Simulation summary

ZrPtAs2Cl2 [#10], at 4.5 GPa | r²SCAN+D3(BJ) | electronic DOS in a window of about ±0.2 eV centered on the Fermi energy 0.342 states/eV per atom
Al2CO [P-6m2], at 3 GPa | r²SCAN | min. optical phonon freq. at Γ (imag. as negative) 330.8 cm-1